Computed values

Si₆GeC₅ (space group #157) by PBE (remark: doubtful) => electron band mass 0.32 m₀